First-principles data

At the PBEsol on HSE06 geometries level, interstitial Ru in wurtzite GaN (P63mc) (charge +1, spin 1/2, about Cs symmetry, nucleus: Ga with 4 N at 1.93 to 1.95 Å, 3.93 Å from the atom with the most spin) (remark: this charge is never the stable one) shows a ⁶⁹Ga nuclear quadrupole coupling eQV_zz/h of -5.63 MHz and a Voronoi spin population of the atom of 0.013 electrons.

According to PBEsol on HSE06 geometries, the Ca_Ga–H_i pair in beta-gallium sesquioxide (C2/m) (charge +1, spin 1/2, on the Ga site with 6 O at a mean 2.00 Å, about C1 symmetry, nucleus: Ga with 6 O at 1.94 to 2.07 Å, 4.39 Å from the atom with the most spin) has a ⁶⁹Ga nuclear quadrupole coupling eQV_zz/h of 12.4 MHz and a Voronoi spin population of the atom of 0.000 electrons.